Simulation summary

Ba2PrSbO6 (Fm-3m), +2.4% biaxial strain in the (110) plane, other dimensions held; SevenNet-l3i5 (machine-learned potential); energy relative to the unstrained cell 15.36 meV/atom; mean in-plane stress, positive in tension 5.791 GPa
columbite TiO₂, (010) plane strained biaxially by -2.4%; GGA-PBEsol; energy relative to the unstrained cell 13.75 meV/atom; mean in-plane stress, positive in tension -8.747 GPa
MnP-type NiSi (Pnma), -3% biaxial strain in the (001) plane; LDA (remark: doubtful); energy relative to the unstrained cell 23.78 meV/atom
InGaN2 (P3m1), -2.4% biaxial strain in the (0001) plane; MACE-MPA-0 (machine-learned potential); energy relative to the unstrained cell 12.57 meV/atom; mean in-plane stress, positive in tension -6.335 GPa
ordered Ta₀.₅Nb₀.₅As (Imm2), (001) plane strained biaxially by -1%; GGA-PBEsol; energy relative to the unstrained cell 3.778 meV/atom; mean in-plane stress, positive in tension -3.366 GPa
wurtzite AlN (P63mc), -1.6% biaxial strain in the (0001) plane; SevenNet-l3i5 (machine-learned potential); energy relative to the unstrained cell 7.814 meV/atom; mean in-plane stress, positive in tension -7.576 GPa
SnSi₂Ge₃ (P3m1), -1.5% axial strain in the [1-100] direction; GFN1-xTB (tight binding); energy relative to the unstrained cell 1.378 meV/atom; uniaxial stress, positive in tension -1.063 GPa
bromargyrite (AgBr), +1% biaxial (111) strain at constant perpendicular cell length; PW91; energy relative to the unstrained cell 1.183 meV/atom; mean in-plane stress, positive in tension 0.817 GPa
Fe₂S₃ (R-3c), +1.6% biaxial (0001) strain at constant perpendicular cell length; CHGNet 0.3.0 (machine-learned potential); energy relative to the unstrained cell 6.860 meV/atom; mean in-plane stress, positive in tension 4.238 GPa
MnFeAlSb (P21), -1.5% uniaxial strain along [001]; SevenNet-0 (machine-learned potential); energy relative to the unstrained cell 1.138 meV/atom; uniaxial stress, positive in tension -1.637 GPa
ZrHfTe₂Se₂, nanosheet, both in-plane lattice constants changed by +0.8%; WC; energy relative to the unstrained cell 1.294 meV/atom; mean in-plane stress, positive in tension 0.595 N/m
ε-Ti2N (P42/mnm), -0.8% biaxial strain in the (001) plane; MACE-MPA-0 (machine-learned potential); energy relative to the unstrained cell 1.943 meV/atom; mean in-plane stress, positive in tension -3.214 GPa
Zr₂PbSrO₆ (I-42m), +1% axial strain in the [100] direction; GGA-PBEsol; energy relative to the unstrained cell 0.720 meV/atom; uniaxial stress, positive in tension 1.861 GPa
PbNaKN₂ (P-4m2), -0.75% axial strain in the [110] direction; GGA-PBE; energy relative to the unstrained cell 0.451 meV/atom; uniaxial stress, positive in tension -0.729 GPa
ordered Ga₀.₅Al₁.₅O₃ (R3), (0001) plane strained biaxially by -0.75%; MACE-MPA-0 (machine-learned potential); energy relative to the unstrained cell 1.649 meV/atom; mean in-plane stress, positive in tension -3.938 GPa
Zn₂HgCdSe₄ (P3m1), (11-20) plane strained biaxially by -1%; MACE-MPA-0 (machine-learned potential); energy relative to the unstrained cell 1.295 meV/atom; mean in-plane stress, positive in tension -0.760 GPa
ordered CoGe₀.₅Si₀.₅ (P2₁), (001) plane strained biaxially by +3%; GGA-PBEsol; energy relative to the unstrained cell 20.52 meV/atom; mean in-plane stress, positive in tension 9.292 GPa
ordered Si₀.₅Ge₀.₁₂₅Sn₀.₃₇₅ (Cm), (001) plane strained biaxially by -3%; SevenNet-0 (machine-learned potential) (remark: doubtful: it relaxed to a cell whose proportions differ from the given one's by over 8%); energy relative to the unstrained cell 10.35 meV/atom; mean in-plane stress, positive in tension -2.169 GPa
SnGe₃SeTe₃ (Cm), (001) plane strained biaxially by -1%; GGA-PBE; energy relative to the unstrained cell 1.707 meV/atom; mean in-plane stress, positive in tension -0.934 GPa
SnGeSb₄Se₈ (Cm), +1% axial strain in the [100] direction; GGA-PBE; energy relative to the unstrained cell 0.229 meV/atom; uniaxial stress, positive in tension 0.264 GPa
LaKTe₂ (R-3m), -2% axial strain in the [1-100] direction; MACE-MPA-0 (machine-learned potential); energy relative to the unstrained cell 2.044 meV/atom; uniaxial stress, positive in tension -0.781 GPa
GaCuS₂ (P3m1), (10-10) plane strained biaxially by +1%; PET-OMAD-S (machine-learned potential); energy relative to the unstrained cell 1.443 meV/atom; mean in-plane stress, positive in tension 1.210 GPa
Sn₂GeSiO₈ (Imm2), (001) plane strained biaxially by -1.2%; rigid-ion Morse (force field); energy relative to the unstrained cell 4.209 meV/atom; mean in-plane stress, positive in tension -5.487 GPa
CsSc3Au2Te6 (C2/m), -1.5% uniaxial strain along [010]; SevenNet-0 (machine-learned potential); energy relative to the unstrained cell 0.774 meV/atom; uniaxial stress, positive in tension -0.522 GPa
zinc-blende Si₀.₅Ge₀.₅ (F-43m), (001) plane strained biaxially by -0.8%; Tersoff (force field); energy relative to the unstrained cell 1.318 meV/atom; mean in-plane stress, positive in tension -1.250 GPa
Ga3AlP2As2 (Pm), +1.6% biaxial strain in the (001) plane; GFN1-xTB (tight binding); energy relative to the unstrained cell 4.480 meV/atom; mean in-plane stress, positive in tension 1.967 GPa
CuNiCo (P3m1), -2% axial strain in the [1-100] direction; PET-OMat-S (machine-learned potential); energy relative to the unstrained cell 3.005 meV/atom; uniaxial stress, positive in tension -4.309 GPa
Se (Pmma), -0.75% biaxial strain in the (010) plane; PET-OMat-S (machine-learned potential) (remark: doubtful: it relaxed to a cell whose proportions differ from the given one's by over 8%); energy relative to the unstrained cell 0.266 meV/atom; mean in-plane stress, positive in tension -0.217 GPa
ordered Ga₀.₇₅Al₀.₂₅N (R-3m), (0001) plane strained biaxially by +1.5%; GFN1-xTB (tight binding); energy relative to the unstrained cell 3.349 meV/atom; mean in-plane stress, positive in tension 3.216 GPa
TaNb₃As₂Bi₂ (Pmm2), +3% axial strain in the [001] direction; WC; energy relative to the unstrained cell 6.757 meV/atom; uniaxial stress, positive in tension 3.384 GPa
Ni₃FeLi₂O₈ (R-3m), +3% axial strain in the [0001] direction; PET-OMat-S (machine-learned potential); energy relative to the unstrained cell 4.740 meV/atom; uniaxial stress, positive in tension 5.209 GPa
Sr2PbTi3O9 (P4/mmm), -1% biaxial strain in the (001) plane; PET-MAD-S 1.6 (machine-learned potential); energy relative to the unstrained cell 2.767 meV/atom; mean in-plane stress, positive in tension -3.773 GPa